compound & system & functional & remark & stable charge state across the a-InGa3Zn2O8 band gap [e] \\
\hline
substitutional carbon (C_O) near the interface in an amorphous HfO2-on-InGa3Zn2O8 stack, both layers amorphous & 0.1 Å deep in a-HfO2, measured from interface 1 & DFT-HSE06 & one site in one model; shallow levels aren't counted; includes a wider rearrangement of the stack & 6 \\